Within LDA, the (0001) surface of SnGe in P-6m2 (21.1 Å film, hydrogen-capped) is found to have an average DOS within approximately ±0.2 eV of the Fermi level of 0.025 states/eV per atom.